Computed values

IrCu$_5$Al$_6$ (Pmmm), neutral copper monovacancy (V$_{Cu}$) (next to 8 Al and 6 Cu), pure-element reservoirs, 24-atom supercell / PET-MAD-S 1.6 (machine-learned potential) / formation enthalpy 0.21 eV